Calculations on an O atom (bonded to 1 In, 1 Ga and 1 Zn; 3.67 Å from the defect) at interstitial H (charge -1; as H on metal; nearest metals Zn at 1.7 Å, Zn at 1.8 Å, Ga at 3.0 Å, Ga at 3.0 Å and Zn at 3.2 Å) in InGaZnO₄ in the amorphous phase with r2SCAN (remark: not checked against measurements; a learned potential made the glass; usually not the lowest form at this charge; without the cell's charged background, about 0.2 eV higher per unit of positive charge; with the core hole its sign may differ) yield an initial-state chemical shift of the O 1s binding energy from its mean in the defect-free film of 0.15 eV and an initial-state chemical shift of the O 1s XPS binding energy from the same atom's defect-free value of 0.06 eV.